Computed values

Q: What does HSE06+BSE give for Al₄CO₄ in Cmc2₁?
A: The n(589 nm) with excitonic effects is 1.904.
Measurements on Al4CO4 (orthorhombic) find a refractive index of 1.985 (at 589 nm, least principal value).

Task: estimate the HSE06+BSE result for Sr₄AlGa₃O₁₀ in Fmm2.
Answer: n(589 nm) with excitonic effects 1.933

Q: What does HSE06+BSE give for Ti₂N₂O in Cmc2₁?
A: The n(589 nm) with excitonic effects is 2.622.

Task: estimate the HSE06+BSE result for 3C-AlN (-0.5% uniaxial strain along [111]).
Answer: n(589 nm) with excitonic effects 2.261
When unstrained AlN (wurtzite, P63mc) is measured, the refractive index is 2.2 (300 K).

Task: estimate the HSE06+BSE result for wurtzite BeS (+0.75% biaxial strain in the (11-20) plane).
Answer: n(589 nm) with excitonic effects 2.487

Q: What does HSE06+BSE give for chalcopyrite ZnSiN₂ (+3% biaxial strain in the (110) plane)?
A: The n(589 nm) with excitonic effects is 2.339.
In experiments on ZnSiN2 (Pna21), the refractive index is 2.18 (film, at 676.4 nm, in the basal plane, TM guided mode, assumed to be n_y).

Task: estimate the HSE06+BSE result for LiGaSSe in I2₁2₁2₁ (-3% biaxial strain in the (010) plane, other dimensions held).
Answer: n(589 nm) with excitonic effects 2.572

Q: What does HSE06+BSE give for MgLu2O4 in Cmce?
A: The n(589 nm) with excitonic effects is 2.092.

Q: What does HSE06+BSE give for Sr₅CdO₆ in C2/m?
A: The n(589 nm) with excitonic effects is 2.120.

Task: estimate the HSE06+BSE result for Mg₂ZnCdHf₂O₈ in Imm2.
Answer: n(589 nm) with excitonic effects 1.996

Q: What does HSE06+BSE give for GeSiO₄ in Cmmm (+1.6% biaxial strain in the (010) plane, other dimensions held)?
A: The n(589 nm) with excitonic effects is 1.962.

Task: estimate the HSE06+BSE result for SrSc₂SnO₆ in R3 (at 4 GPa).
Answer: n(589 nm) with excitonic effects 2.082